Computed values

Tb2Pt2Sn (space group P4/mbm)
functional: PBE
remark: 4f moments left out
net magnetization: 0.00 μB per atom

selenium (space group C2/m, no. 12)
functional: r2SCAN+D3
net magnetization: 0.00 μB per atom

CaC2O4Cl2 (space group Fdd2, no. 43)
functional: PBE
net magnetization: 0.00 μB per atom

Pt3Gd5Li3Te9 (space group P31m, no. 157)
functional: r2SCAN+rVV10
remark: the magnetic order is undecided
net magnetization: 1.05 μB per atom